{"formula": "Al4RuMo (010) surface", "sg": "Cmmm, orthorhombic", "case": "film thickness 12.7 Å", "xc": "PBEsol", "density of states within about 0.2 eV of the Fermi level [states/eV per atom]": 0.619}
{"formula": "AuPd2Ba (10-10) surface", "sg": "R-3m, rhombohedral", "case": "film thickness 6.7 Å", "xc": "r²SCAN+SOC", "density of states within about 0.2 eV of the Fermi level [states/eV per atom]": 0.387}
{"formula": "Pd3RhSc4", "sg": "P4/mmm, tetragonal", "xc": "PBEsol", "density of states within about 0.2 eV of the Fermi level [states/eV per atom]": 0.594}
{"formula": "BaSr2Ca3", "sg": "P4/mmm", "case": "(110) surface, 6.5 Å film", "xc": "HSE06", "density of states within about 0.2 eV of the Fermi level [states/eV per atom]": 1.133}
{"formula": "Al2GaTi3", "case": "(100)-oriented film, ~8 Å slab cut parallel to the {112} planes of the tetragonal parent structure", "xc": "WC", "density of states within about 0.2 eV of the Fermi level [states/eV per atom]": 1.217}
{"formula": "CuAuSrSi2", "sg": "I-4m2, tetragonal", "xc": "LDA", "density of states within about 0.2 eV of the Fermi level [states/eV per atom]": 0.315}
{"formula": "omega-phase Ti", "xc": "PBEsol", "density of states within about 0.2 eV of the Fermi level [states/eV per atom]": 0.992, "mean Fermi velocity [10⁵ m/s]": 2.334}
{"formula": "4H-Ag", "sg": "P6_3/mmc, hexagonal", "xc": "r2SCAN", "density of states within about 0.2 eV of the Fermi level [states/eV per atom]": 0.266, "mean Fermi velocity [10⁵ m/s]": 14.21}
{"formula": "V2Ti2HfN5 (110) surface", "sg": "I4/mmm, tetragonal", "case": "film thickness 6.3 Å", "xc": "HSE06", "density of states within about 0.2 eV of the Fermi level [states/eV per atom]": 0.312}
{"formula": "NiZr2AsP (11-20) surface", "sg": "P6_3/mmc, hexagonal", "case": "film thickness 3.8 Å", "xc": "PBEsol", "density of states within about 0.2 eV of the Fermi level [states/eV per atom]": 0.923}
{"formula": "InNbTi2 (001) surface", "sg": "Cmcm, orthorhombic", "case": "film thickness 9.4 Å", "xc": "HSE12s", "density of states within about 0.2 eV of the Fermi level [states/eV per atom]": 0.961}
{"formula": "Al4Mo2Sc", "sg": "I4/mmm, tetragonal", "xc": "HSE06", "density of states within about 0.2 eV of the Fermi level [states/eV per atom]": 0.339}